Simulation summary

We ran GGA-PBEsol on Sc4N2SbTe (P-6m2, hexagonal) and found that its bulk resistivity at room temperature is 43 μΩ-cm.

We ran GGA-PBEsol on Ca2O2Cl3 (C2/m, monoclinic) and found that its heat of formation is -1.9 eV per atom.

When KGaSiS4 (I-4, tetragonal) is calculated with LDA, the cell volume per atom is 23 Å³/atom.

When MgY3N (Pm-3m, cubic) is calculated with LDA, the cell volume per atom is 22 Å³/atom.

We ran revTPSS on L12 Ni3Sn (Pm-3m, cubic) ((001) in-plane biaxial strain of +1.5%) and found that its density of electronic states g(E) within roughly 0.2 eV on either side of the Fermi level is 0.662 states/eV per atom, its average Fermi velocity is 1.550 10⁵ m/s, its energy relative to the unstrained structure is 4.302 meV atom⁻¹ and its average in-plane stress (tensile positive) is 3.765 GPa.

We ran SevenNet-0 (machine-learned potential) on TaCoSi (F-43m, cubic) and found that its highest Γ-point phonon frequency of the simulation cell is 316.6 cm-1.

We ran GGA-PBEsol on silylpotassium (KSiH3) (P21/m, monoclinic) and found that its S-wave velocity of the polycrystalline material is 2.451 km s⁻¹ and its Debye temperature from elastic constants is 326.3 K.

When LiFeO3 (R-3) is calculated with BEEF-vdW, the electron effective mass is 3.72 m₀.